DFT results

We ran r2SCAN on MoPd4Pt (P2/m) and found that its ρλ along the worst axis is 19.8 ×10⁻¹⁶ Ω m². When AgAu₆Bi (P4/mmm) is calculated with r2SCAN, the ρλ along the worst axis is 14.5 ×10⁻¹⁶ Ω m².